| compound | space group | case | theory | remark | result | measured |
|---|---|---|---|---|---|---|
| hexagonal NiBNP | P-6m2 | (0001) plane strained biaxially by +2.4% | rev-vdW-DF2 | - | unit-cell edge length a 3.224 Å; lattice constant c 6.191 Å; crystal density 3.412 g/cm3; average nearest-neighbor distance ⟨d_NN⟩ 1.861 Å; distance from phosphorus to the closest atom in its first coordination shell 1.861 Å; first-shell P bond distance (max.) 1.861 Å | - |
| tetragonal intermetallic TaRuCoPt | P4mm | - | PET-OMat-S (machine-learned potential) | without LO-TO splitting | maximum zone-center phonon frequency (no LO-TO splitting) 186 cm⁻¹ | - |
| CuZr2 | C2/m | -2.4% biaxial strain in the (010) plane | DFT (PBEsol) | - | unit-cell edge length a 10.22 Å; cell parameter along the b axis 3.301 Å; lattice constant c 7.897 Å; crystal density 7.382 g/cm3; average nearest-neighbor distance ⟨d_NN⟩ 2.609 Å; distance from copper to the closest atom in its first coordination shell 2.455 Å | - |
| Pb3SeO6 | Cmcm | at 3 GPa | r2SCAN+rVV10 | - | calculated smallest direct gap 2.201 eV | - |
| monoclinic Pd2GeSi | P21/m | +1.5% axial strain in the [010] direction | DFT (PBE) | - | unit-cell edge length a 5.703 Å; cell parameter along the b axis 3.556 Å; lattice constant c 6.261 Å; crystal density 8.201 g/cm3; average nearest-neighbor distance ⟨d_NN⟩ 2.476 Å; distance from palladium to the closest atom in its first coordination shell 2.441 Å | - |
| cubic Laves phase ZrFe2 | - | - | EAM (force field) | - | bulk modulus B 209 GPa | bulk modulus = 148.2 GPa (C15 Laves, polycrystal, corrected for porosity, ultrasonic pulse-echo) |
| rhombohedral In2PAs | R3m | (0001) plane strained biaxially by +2.4% | r2SCAN+rVV10 | doubtful: the gap is so narrow that the bands may be crossed or inverted | calculated VBM–CBM gap 0.10 eV | - |
| cubic potassium niobium oxide | Pm-3m | under an applied pressure of 6 GPa | DFT (PBEsol) | - | crystal density 4.860 g/cm3; average nearest-neighbor distance ⟨d_NN⟩ 2.137 Å; average nearest-neighbor distance at the 3-coordinate K site 2.791 Å | KNbO3 (cubic perovskite, Pm-3m) at ambient pressure: density = 4.634 g/cm³ (calculated from crystal structure) |
| monoclinic In2Ga3AlAs6 (indium gallium aluminum arsenide) | Cm | +1.5% (001) biaxial strain, out-of-plane dimension fixed | DFT (PBEsol) | - | average nearest-neighbor distance ⟨d_NN⟩ 2.503 Å; distance from indium to the closest atom in its first coordination shell 2.599 Å; first-shell In bond distance (max.) 2.649 Å | - |
| rhombohedral Ge2BiSbTe5 | R3m | - | rev-vdW-DF2 | - | ΔH_f -0.12 eV/atom | - |
| monoclinic RbNaH4N2 | Pm | under an applied pressure of 3 GPa | GW (G₀W₀@PBEsol) | - | calculated VBM–CBM gap 3.87 eV | - |
| TiMo | Cmmm | - | DFT (r2SCAN) | - | near-Fermi-level density of states (DOS, window half-width ≈ 0.2 eV) 1.091 states/eV per atom; average Fermi velocity 4.780 10⁵ m/s | - |